[DFT-r2SCAN] (0 0 1)-oriented rutile-type tantalum(IV) oxide surface, half a plane of TaO2 termination above TaO2: outward relaxation of surface Ta atoms relative to the slab center = -0.26 Å, outward relaxation of surface O atoms relative to the slab center = 0.00 Å
[r2SCAN+rVV10] Gd7RuI12 (R-3), neutral Gd vacancy, site 3a at 0 0 0, Gd-rich: defect formation energy (no ionic relaxation) = 0.80 eV, change in total magnetization = 6.1 μB
[PBE0] hafnium zirconate (Pc), complex formed by a scandium substitutional on hafnium and a strontium substitutional on hafnium, modeled as an ordered alloy (remark: the host may rearrange around Sc_Hf–Sr_Hf(+2); the host may rearrange around Sc_Hf–Sr_Hf(+1)): E(+/2+) - E_VBM = 0.78 eV
[DD-RSH-CAM] ZnIn2Se2S2 (P1), S vacancy, site 1a at 0.62 0.09 0.75: E(0/2+) - E_VBM = 0.99 eV, E_CBM - E(0/2+) = 1.63 eV
[DFT-HSE06] (1 0 0)-oriented Cu2Mg(PO4)2 surface (P1), half a plane of Cu termination above O, O and Cu, from the bulk band edges: IP = 7.89 eV
[DFT-HSE06] (0 0 1)-oriented Tutton salt Rb2Mn(SO4)2·6H2O surface, H (out of OH2) termination above half a plane of H, OH (out of OH2) and 2 O, from the bulk band edges: electron affinity (EA) = 0.92 eV
[r2SCAN with HSE06 band edges] Ca3Ge2As4 (P2_1/c), nitrogen substitutional on arsenic, 4e site (0.03, 0.69, 0.22): PL FWHM (300 K, hole capture, initial charge -2) = 0.33 eV
[DFT-HSE06] IGZO (R3m), iridium substitutional on zinc (remark: further charges may be stable): E(2+/3+) - E_VBM = 1.18 eV, E_CBM - E(2+/3+) = 1.85 eV, E(+/2+) - E_VBM = 1.83 eV, E_CBM - E(+/2+) = 1.20 eV
[DFT-HSE06] kyawthuite (bismuth antimonate), (3 0 1) face, BiSbO4 termination above BiSbO4, from the bulk band edges: IP = 8.67 eV
[DFT-r2SCAN] Sc4Ir7Si6 (Im-3m), (110) surface, ending in Sc2IrSi2 over 2 Ir and, on the other side, ending in 2 Ir over 2 Si: γ_avg = 2.19 J/m^2, mean tensile surface stress τ (in-plane average) = 0.7 N/m
[DFT-HSE06] (1 0 -1)-oriented Ca2MnHfO6 surface (P2_1/c), O termination above O and O, from the bulk band edges: electron affinity (EA) = 3.49 eV
[r2SCAN+rVV10 with HSE06 band edges] Mg3TeSe2 (Cc), hydrogen interstitial, under the most favorable growth conditions for the defect: formation energy (EF = Eg/2) = 1.88 eV
[DFT-HSE06] bulk 2H-tungsten(IV) selenide, Na_{i} migration, q=+1 (remark: r2SCAN's barrier changed by -0.11 eV from the smaller supercell to the larger, so it may not be converged in the cell's size): E_mig within the (0 0 1) plane = 1.10 eV
[r2SCAN+U] CoTa2O6 (P42/mnm), (110) surface, ending in 2 O over O: outward relaxation of surface O atoms relative to the slab center = -0.04 Å
[r2SCAN with HSE06 band edges] α-pentalithium aluminate, fluorine substitutional on oxygen, Wyckoff position 8c at (0.23, 0.24, 0.75), growth conditions giving the defect its lowest formation energy: formation energy (EF = Eg/2) = 0.01 eV
[DFT-r2SCAN] alpha-Al2O3 (R-3c), Zn on Al's site next to interstitial Cu (remark: Zn_Al–Cu_i can rearrange into a lower defect): E(0/+) - E_VBM = 2.47 eV
[r2SCAN with HSE06 band edges] TlCd(NO2)3 (R3), oxygen interstitial, reservoirs: phases into which the host would decompose: charge-state +1 formation energy (EF at the VB maximum) = 1.98 eV, charge-state 0 formation energy (EF at the VB maximum) = 2.18 eV, charge-state -1 formation energy (EF at the VB maximum) = 3.41 eV, charge-state -2 formation energy (EF at the VB maximum) = 6.66 eV
[DD-RSH-CAM] GaAl3N4 (Cm), nitrogen antisite on the gallium site: E(2-/-) - E_VBM = 4.31 eV, E_CBM - E(2-/-) = 1.34 eV, E(3-/2-) - E_VBM = 4.38 eV, E_CBM - E(3-/2-) = 1.27 eV
[DFT-r2SCAN] B1 hafnium(IV) carbide: enthalpy of formation = -1.09 eV per atom [measured: formation enthalpy = -55 kcal/mol (cubic face-centered)]
[r2SCAN+rVV10 with HSE06 band edges] moly disulfide (P6_3/mmc), tungsten substitutional on molybdenum, under the most favorable growth conditions for the defect (remark: further charges may be stable; The perfect crystal gains by a distortion that a defect or a carrier set off in another calculation, so it is probably unstable at 0 K, and these numbers are for the undistorted form): formation energy (EF = Eg/2) = 0.16 eV
[DFT-r2SCAN] YAlSi (Cmcm): dNN(Al–Si) = 2.65 Å, dNN(Y–Si) = 2.92 Å
[r2SCAN+rVV10] Mg3HgTe4 (P-43m), electron self-trapping (remark: no self-trapped carrier was found): self-trapping energy EST = 0.00 eV
[DFT-HSE06] (2 1 1)-oriented Cu2MgO4 surface (I4_1/a), Cu termination above O, from the bulk band edges: IP = 8.00 eV
[DFT-r2SCAN] α-quartz silicon(IV) oxide, complex formed by a carbon substitutional on oxygen and a gallium substitutional on silicon (remark: C_O–Ga_Si(+3) can rearrange into a lower defect; C_O–Ga_Si(+3) may not be converged; C_O–Ga_Si can rearrange into a lower defect; the host may rearrange around C_O–Ga_Si(+3)): metastable E(2+/3+) - E_VBM = 1.31 eV